DFT results

PBEsol predicts that V4CrFe in P4/mmm, tetragonal (-1% biaxial strain in the (001) plane) has an atomic volume of 11.9 Å3/atom.
PBEsol gives Ag2Co5 in I4/mmm, tetragonal a heat of formation of 0.19 eV atom⁻¹.
PET-OMat-S (machine-learned potential) gives GaInSSe in R3m, rhombohedral a bulk modulus B of 23 GPa.
GW (G₀W₀@HSE06) predicts that YAlCO in P63mc, hexagonal has a calculated band gap of 2.62 eV.
PBEsol gives TaV2W2Mo in Amm2, orthorhombic (on the lattice of TaNb2W2Mo) an electron-phonon mass enhancement parameter λ of 0.565 and an electron MFP at 300 K of 5.615 nm.
r2SCAN gives ordered Hf0.5Zr0.5O2 in C2/m, monoclinic a volumetric mass density of 6.512 g/cm^3, a mean nearest-neighbor separation of 2.063 Å, a length of lattice vector a of 11.35 Å, a cell parameter along the b axis of 4.003 Å, a unit-cell parameter c of 8.007 Å and a β angle of the conventional unit cell of 110.6 °.
r²SCAN-L predicts that Ga3AlN2As2 in Cm, monoclinic has a density of states within about 0.2 eV of the Fermi energy of 0.113 states/eV per atom.
optB88-vdW gives Sc6Ir3NiPd2 in Cmmm, orthorhombic (remark: doubtful: it includes the strain energy of another functional's geometry) a mixing energy relative to Sc2IrPd and Sc2IrNi in the P4/mmm structure of 6.584 meV/atom.